First-principles data

Ir₃HoB₂ in P6/mmm, #191; r2SCAN; Ho 5d PDOS at EF (states/eV/Ho atom) 0.18; Ir 5d PDOS at EF (states/eV/Ir atom) 0.34; B 2p PDOS at EF (states/eV/B atom) 0.13